First-principles data

Q: What does rev-vdW-DF2 give for V2Pd (space group Fmmm, #69)?
A: The heat of formation is -0.15 eV atom⁻¹.

Task: estimate the HSE06 hybrid DFT result for YLa (space group P-3m1, #164) (remark: without LO-TO splitting).
Answer: highest optical phonon frequency at Γ 133 cm^-1

Task: estimate the DFT (PBEsol) result for Bi5SbWO12 (space group P1) (+4.5% biaxial strain in the (010) plane) (remark: without LO-TO splitting).
Answer: highest optical phonon frequency at Γ 807 cm^-1

Q: What does MS-B86bl give for B2 ScAl (space group Pm-3m, #221)?
A: The volume is 19.5 Å^3/atom.

Task: estimate the HSE06 hybrid DFT result for MgSc2SiN4 (space group I-42m, #121).
Answer: calculated band gap 3.65 eV

Task: estimate the MS1 result for Mg3TiRh4 (space group P4/mmm).
Answer: average DOS within approximately ±0.2 eV of the Fermi level 0.365 states/eV per atom

Task: estimate the PET-OMat-S (machine-learned potential) result for V2GaC (space group R-3m) (remark: without LO-TO splitting).
Answer: highest optical phonon frequency at Γ 689 cm^-1

Task: estimate the PET-MAD-S 1.6+D3(BJ) (machine-learned potential) result for BaSrSn (space group F-43m, #216).
Answer: volume 45.6 Å^3/atom

Q: What does HSE06 hybrid DFT give for AlBNP (space group P3m1, #156)?
A: The calculated band gap is 2.15 eV.

Task: estimate the HSE06 hybrid DFT result for ordered Mg0.125Cd0.25Zn0.625O (space group P3m1, #156).
Answer: calculated band gap 1.83 eV

Q: What does evGW@r²SCAN give for ordered In0.5Al0.5BN2 (space group Pm, #6)?
A: The calculated band gap is 3.91 eV.

Task: estimate the PET-OMat-S (machine-learned potential) result for CsMnSe2 (space group I-4m2) (remark: without LO-TO splitting).
Answer: highest optical phonon frequency at Γ 219 cm^-1

Q: What does r2SCAN meta-GGA give for Rb3ScBr6 (space group R-3, #148) (remark: doubtful)?
A: The electron effective mass m* is 3.58 m_0.

Q: What does DFT (PBEsol) give for Hf4Zr2TiCrN4 (space group Imm2, #44)?
A: The average DOS within approximately ±0.4 eV of the Fermi level is 0.581 states/eV per atom, the spin polarisation near the Fermi level is 8.98 %, the maximum zone-centre phonon frequency ω_max of the modelled cell is 591.2 cm^-1 and the maximum local spin moment is 0.562 μ_B.

Task: estimate the HSE06 hybrid DFT result for ZrFe4Au (space group F-43m).
Answer: K_0 135 GPa

Task: estimate the DFT (PBEsol) result for RbNa2TeF (space group P4/mmm, #123).
Answer: softest optical mode frequency at q = 0 (negative if unstable) -33.99 cm^-1

Task: estimate the DFT-LDA result for beta-rubidium silanide.
Answer: volume 15.8 Å^3/atom

Q: What does r²SCAN+SOC give for La2Ru4ZnSn3 (space group P-4m2, #115) (in the unit cell of La2Ru4ZnGe3)?
A: The average DOS within approximately ±0.2 eV of the Fermi level is 0.430 states/eV per atom.

Task: estimate the DFT (PBEsol) result for Mo3Rh2Cu3 (space group Amm2, #38).
Answer: volume 13.6 Å^3/atom

Task: estimate the r²SCAN+SOC result for ZrVPb (space group I4/mmm, #139).
Answer: calculated band gap 0.00 eV

Q: What does DFT (PBEsol) give for Cd4SeTe3 (space group Pm) (remark: without LO-TO splitting)?
A: The highest optical phonon frequency at Γ is 175 cm^-1.

Q: What does SG4 give for RbYTe2 (space group P-3m1, #164)?
A: The calculated lowest direct bandgap is 1.553 eV.

Q: What does DFT (PBEsol) give for BeGa2SiN4 (space group I-42m, #121)?
A: The softest optical mode frequency at q = 0 (negative if unstable) is 217.7 cm^-1, the direction-averaged optical dielectric constant is 5.170, the directionally averaged long-wavelength refractive index is 2.274 and the n_e − n_o is 0.023.

Q: What does r2SCAN meta-GGA give for BaPt2As (space group I-42d, #122) (ε = -3% along [110], all other strain components zero)?
A: The ⟨d_NN⟩ is 2.652 Å, the shortest Ba–X distance (X in the first shell) is 3.407 Å and the d_max from Ba to its first coordination shell is 3.698 Å.

Task: estimate the DFT (PBEsol) result for CaLaRhPt (space group Amm2).
Answer: softest optical mode frequency at q = 0 (negative if unstable) 72.21 cm^-1

Q: What does AM05 give for AgNi2Sn (space group P4/mmm, #123)?
A: The heat of formation is 0.00 eV atom⁻¹.

Task: estimate the r2SCAN meta-GGA result for K2NiF4-type dicalcium silicate ((100) in-plane biaxial strain of +1%).
Answer: E_strain 2.181 meV/atom and average in-plane stress (σ_xx + σ_yy)/2 (tensile > 0) 3.248 GPa

Q: What does DFT (PBEsol) give for CoPS (space group Pmn21) (-1% uniaxial strain along [100]) (remark: without LO-TO splitting)?
A: The highest optical phonon frequency at Γ is 465 cm^-1.

Task: estimate the rSCAN result for TiTaWMo (space group Pmmm).
Answer: heat of formation -0.04 eV atom⁻¹

Task: estimate the DFT (PBEsol) result for NaIrS2 (space group P-3m1) (remark: without LO-TO splitting).
Answer: highest optical phonon frequency at Γ 344 cm^-1

Task: estimate the BEEF-vdW result for VAuGa (space group P-62m) (remark: not the ground state).
Answer: net magnetization 0.81 Bohr magnetons per atom

Task: estimate the PET-OMat-S (machine-learned potential) result for V6Mn4CoPd (space group I4/mmm, #139).
Answer: transverse wave speed c_T in a polycrystalline solid 3.058 km s⁻¹ and θ_D^el 441.8 K